r2SCAN+rVV10 run on InN2H6F3 (space group No. 12) finished: mean net atomic charge of In from Bader analysis = 2.07 e, mean net atomic charge of N from Bader analysis = -1.23 e, mean net atomic charge of H from Bader analysis = 0.46 e, mean net atomic charge of F from Bader analysis = -0.80 e
r2SCAN+rVV10 run on CuCeKCl6 (space group No. 15) finished: mean net atomic charge of K from Bader analysis = 0.87 e, mean net atomic charge of Ce from Bader analysis = 2.16 e, mean net atomic charge of Cu from Bader analysis = 0.96 e, mean net atomic charge of Cl from Bader analysis = -0.67 e
r2SCAN+rVV10 run on TlNaGe2Cl6 (space group No. 15) finished: mean net atomic charge of Na from Bader analysis = 0.90 e, mean net atomic charge of Tl from Bader analysis = 0.78 e, mean net atomic charge of Ge from Bader analysis = 1.14 e, mean net atomic charge of Cl from Bader analysis = -0.66 e
r2SCAN run on MoMn3Pd12 (space group P4/mmm) finished: mean net atomic charge of Mo from Bader analysis = 1.08 e, mean net atomic charge of Mn from Bader analysis = 0.96 e, mean net atomic charge of Pd from Bader analysis = -0.33 e
r2SCAN run on Y6Se5S (space group No. 12) finished: mean net atomic charge of Y from Bader analysis = 1.68 e, mean net atomic charge of Se from Bader analysis = -1.59 e, mean net atomic charge of S from Bader analysis = -2.12 e
r2SCAN run on AgBSe2 (space group No. 4) finished: mean net atomic charge of Ag from Bader analysis = 0.36 e, mean net atomic charge of B from Bader analysis = 0.87 e, mean net atomic charge of Se from Bader analysis = -0.61 e
r2SCAN run on Cr2ZnN (space group R3m) finished: mean net atomic charge of Cr from Bader analysis = 0.92 e, mean net atomic charge of Zn from Bader analysis = -0.27 e, mean net atomic charge of N from Bader analysis = -1.56 e
r2SCAN run on Ga3CuPt4Ba2 (space group No. 115) finished: mean net atomic charge of Ba from Bader analysis = 1.31 e, mean net atomic charge of Pt from Bader analysis = -1.06 e, mean net atomic charge of Cu from Bader analysis = 0.13 e, mean net atomic charge of Ga from Bader analysis = 0.51 e
r2SCAN run on Ga2Mg3La (space group No. 71) finished: mean net atomic charge of La from Bader analysis = 1.20 e, mean net atomic charge of Mg from Bader analysis = 1.34 e, mean net atomic charge of Ga from Bader analysis = -2.58 e
r2SCAN run on Rh2Rb3O4 (space group No. 63) finished: mean net atomic charge of Rb from Bader analysis = 0.83 e, mean net atomic charge of Rh from Bader analysis = 0.89 e, mean net atomic charge of O from Bader analysis = -1.07 e
r2SCAN run on AmLi3S3 (space group No. 148) finished: mean net atomic charge of Li from Bader analysis = 0.88 e, mean net atomic charge of Am from Bader analysis = 1.74 e, mean net atomic charge of S from Bader analysis = -1.46 e
r2SCAN run on Al2Pd8Sb (space group No. 44) finished: mean net atomic charge of Pd from Bader analysis = -0.55 e, mean net atomic charge of Al from Bader analysis = 1.87 e, mean net atomic charge of Sb from Bader analysis = 0.66 e
r2SCAN run on RhNi3La2 (space group No. 166) finished: mean net atomic charge of La from Bader analysis = 1.19 e, mean net atomic charge of Ni from Bader analysis = -0.48 e, mean net atomic charge of Rh from Bader analysis = -0.94 e
r2SCAN run on NiMnP4 (space group No. 10) finished: mean net atomic charge of Mn from Bader analysis = 0.54 e, mean net atomic charge of Ni from Bader analysis = 0.22 e, mean net atomic charge of P from Bader analysis = -0.19 e
r2SCAN run on Cs2Zn3RhF12 (space group R-3m) finished: mean net atomic charge of Cs from Bader analysis = 0.95 e, mean net atomic charge of Zn from Bader analysis = 1.55 e, mean net atomic charge of Rh from Bader analysis = 1.97 e, mean net atomic charge of F from Bader analysis = -0.71 e
r2SCAN+U run on RhNiAsO6 (space group No. 163) finished: mean net atomic charge of Ni from Bader analysis = 1.45 e, mean net atomic charge of Rh from Bader analysis = 1.78 e, mean net atomic charge of As from Bader analysis = 2.85 e, mean net atomic charge of O from Bader analysis = -1.01 e
r2SCAN run on Ga4PdCa (space group No. 63) finished: mean net atomic charge of Ca from Bader analysis = 1.36 e, mean net atomic charge of Pd from Bader analysis = -1.06 e, mean net atomic charge of Ga from Bader analysis = -0.07 e
r2SCAN+U run on Fr2NpI6 (space group Fm-3m) finished: mean net atomic charge of Fr from Bader analysis = 0.86 e, mean net atomic charge of Np from Bader analysis = 1.94 e, mean net atomic charge of I from Bader analysis = -0.61 e
r2SCAN+rVV10 run on Hg2Sb3Br (space group C2/c) finished: mean net atomic charge of Hg from Bader analysis = 0.06 e, mean net atomic charge of Sb from Bader analysis = 0.17 e, mean net atomic charge of Br from Bader analysis = -0.62 e
r2SCAN+rVV10 run on IrTl3F7 (space group No. 8) finished: mean net atomic charge of Tl from Bader analysis = 0.88 e, mean net atomic charge of Ir from Bader analysis = 2.13 e, mean net atomic charge of F from Bader analysis = -0.68 e
r2SCAN run on AlIrY (space group No. 57) finished: mean net atomic charge of Y from Bader analysis = 1.68 e, mean net atomic charge of Ir from Bader analysis = -3.29 e, mean net atomic charge of Al from Bader analysis = 1.60 e
r2SCAN+rVV10 run on C14H11Cl2NO (space group No. 2) finished: mean net atomic charge of C from Bader analysis = 0.13 e, mean net atomic charge of H from Bader analysis = 0.11 e, mean net atomic charge of O from Bader analysis = -1.21 e, mean net atomic charge of N from Bader analysis = -1.30 e, mean net atomic charge of Cl from Bader analysis = -0.26 e
r2SCAN run on AuCuLa6 (space group No. 139) finished: mean net atomic charge of La from Bader analysis = 0.50 e, mean net atomic charge of Cu from Bader analysis = -1.26 e, mean net atomic charge of Au from Bader analysis = -1.77 e
r2SCAN run on Zn2SrAsN (space group No. 63) finished: mean net atomic charge of Sr from Bader analysis = 1.48 e, mean net atomic charge of Zn from Bader analysis = 0.69 e, mean net atomic charge of As from Bader analysis = -1.16 e, mean net atomic charge of N from Bader analysis = -1.71 e